Computed values

formula & space group & method & volume [Å³/atom] \\
\hline
tetragonal Ag$_3$SiTe$_4$ & I$\bar{4}$2m & r2SCAN+rVV10 & 30 \\